First-principles data

Ni5GeAs2 (001) (Immm, #71), 11.2 Å film by HISS → vacuum work function 5.39 eV
Sr3Cu2In4 (110) (C2/m, #12), 17.2 Å film by AM05 (remark: doubtful: the cells may differ in a second way, such as a distortion that only some of them made, so their differences needn't come from the stated change) → vacuum work function 2.48 eV
VPt4Pd2 (C2/m), (001) surface, 12.2 Å film by rMS-RPBEl → vacuum work function 5.05 eV
Ti2Sn (001) (Cmcm, #63), 6.6 Å film by GGA-PBEsol → vacuum work function 4.23 eV